Calculated properties

Formula & System & Theory & Remark & Result \\
\hline
the reactant complex of the gas-phase protolysis PtF6 + N2H4 → Pt(NH2NH)F5 + HF & triplet & ωB97X-D3(BJ) & - & distance between the Pt and F atoms whose bond is broken in the reaction 1.97 Å; Mayer bond order for the platinum–fluorine bond that undergoes cleavage in the reaction 0.56; distance between the H and N atoms whose bond is broken in the reaction 1.05 Å; Mayer bond order for the hydrogen–nitrogen bond that undergoes cleavage in the reaction 0.84; r(Pt–N) for the bond made in the reaction 3.66 Å; MBO(Pt–N) for the bond formed during the reaction 0.00 \\
the gas-phase ligand exchange PtHF5 + SiH4 → PtH2F4 + SiH3F & - & ωB97X-D3(BJ) & a species has a lower, rearranged form & Pt–F bond distance (reacting bond, first reactant) 1.86 Å; MBO(Pt–F) for the reacting bond in the first reactant 0.86; Pt Hirshfeld charge (first reactant) 0.90 e \\
gas-phase intermediate on the protolysis route from PtF₆ + CH₃SH to Pt(CH₃S)F₅ + HF & triplet, whose only reacting bonds are the old Pt-F and the new H-F & ωB97X-D3(BJ) & - & distance between the Pt and F atoms whose bond is broken in the reaction 2.12 Å; Mayer bond order for the platinum–fluorine bond that undergoes cleavage in the reaction 0.34; distance between the H and S atoms whose bond is broken in the reaction 4.89 Å; Mayer bond order for the hydrogen–sulfur bond that undergoes cleavage in the reaction 0.00; r(Pt–S) for the bond made in the reaction 3.36 Å; MBO(Pt–S) for the bond formed during the reaction 0.00 \\